A neutral vacant cobalt site (site 2 of 3) in RuCo7Si8 [R3, #146] (32-site supercell) was studied in AM05, where its N(E) within ~0.4 eV of EF equals 0.477 states/eV per atom.
Ag substituting for Mo in Mo2C [P-31m] (1 in 18) was studied in r²SCAN+SOC, where its N(E) within ~0.4 eV of EF equals 0.554 states/eV per atom.
An antimony-for-phosphorus substitution in V5P3 [P6_3/mcm, #193] (site fraction 1/12) was studied in r2SCAN, where its energy of substitution equals 3.42 eV.
The (11-20) surface of HfTiNbN3 [P3m1] (4.6 Å film) was studied in HSEsol+SOC, where its workfunction equals 3.47 eV.
RuRh4Al5(1 0 1) surface [P4/mmm, #123] (11.7 Å thick) was studied in HSE06, where its N(E) within ~0.2 eV of EF equals 0.225 states/eV per atom.
MgMnP(1 0 0) surface [P4/nmm, #129] (3.7 Å thick) was studied in PBEsol, where its N(E) within ~0.2 eV of EF equals 0.624 states/eV per atom, its spin polarisation in the vicinity of the Fermi level equals -4.50 % and its maximum site-projected spin moment equals 2.070 Bohr magnetons.
Within rVV10, GaI2 [C2/m, #12] is found to have an a-axis lattice constant of 10.59 Å, a b-axis length of 8.512 Å and a c-axis lattice parameter of 5.479 Å.
Rb3K2CuAsP [R3m] was studied in HSE06, where its density ρ equals 3.230 g/cm^3, its mean nearest-neighbour distance equals 3.016 Å, its a-axis lattice constant equals 5.815 Å, its c-axis lattice parameter equals 26.55 Å, its avg. NN distance (P) equals 2.231 Å and its avg. NN distance (As) equals 2.364 Å.